DFT results

1. reduced-density amorphous InGaZnO4 (ρ = 5.53 g cm⁻³), Zn atom (bonded to 4 O; 2.66 Å from the defect) at interstitial H (charge +1; as a hydroxyl; nearest metals In at 2.5 Å, Zn at 2.6 Å, In at 2.6 Å, Zn at 2.7 Å and Ga at 2.9 Å): HSE06 on r2SCAN geometries (remark: such values missed their lab check; a learned potential made the glass; includes a lasting rearrangement of the glass) zinc-67 quadrupolar coupling C_Q -38.6 MHz